DFT results

- 4H-SiC, Al-O pair (Al_Si–O_C), polytype: 4H, defect charge: 0, total spin: 1/2, C site: hexagonal, Si site: quasi-cubic, approx. defect point group: C1: DFT-HSE06 summed spin population Σρ(Al) 0.02 electrons, summed spin population Σρ(C) 0.20 electrons, summed spin population Σρ(O) 0.11 electrons, summed spin population Σρ(Si) 0.67 electrons
- interstitial H in the near-interface region of the HfO2/In-terminated InP(001) system, 4.3 Å into the amorphous HfO2 from interface 1, the upper cation-terminated (001) face of InP against HfO2, bonded to 1 O at charge +1, bonded to 3 Hf at charge -1: DFT-HSE06 (remark: one site in one model; shallow levels aren't counted; includes a wider rearrangement of the stack) defect charge q stable over the whole InP bandgap 1 e
- Si–Si scission by aqueous NH4⁺/HF2⁻ in SiHF2-SiH3 (Si cluster model), associative route in 1 M pre-associated etchant with 3 extra explicit solvent waters: ωB97M-V/SMD//B3LYP-D4 (remark: this method missed its lab check) electronic energy of the reactant complex relative to the isolated reactants -34.1 kJ/mol, electronic energy of the first transition state (Si-F bond formation) relative to the separated reactants -33.7 kJ/mol, electronic energy of INT1 (adduct) relative to the isolated reactants -61.2 kJ/mol, ΔE_TS2 vs. isolated reactants, Si-F formation + H transfer -35.3 kJ/mol, E_elec rel. to isolated reactants (2nd intermediate, adduct) -44.3 kJ/mol, electronic energy of the third transition state relative to the separated reactants (Si-Si breaks) -3.1 kJ/mol
- one bromine atom introduced into the amorphous Ta2N structure, in one cell, at the highest saddle of the easiest endless path, with nearby atoms Ta 2.42, Ta 2.43, Ta 2.56, N 2.66, Ta 2.67, N 2.72, N 2.73, Ta 2.76, Ta 2.95 Å away: DFT-r2SCAN (remark: a learned potential made the glass) QTAIM charge on Br -0.76 e, approximate partial volume of Br 22.5 Å³, max. host atom displacement (Ta moves most) 0.85 Å